When titanium diffusing through bulk aluminum is calculated with r2SCAN (remark: this method missed its lab check), the migration energy of the Ti–vacancy pair on Al sites is 1.68 eV.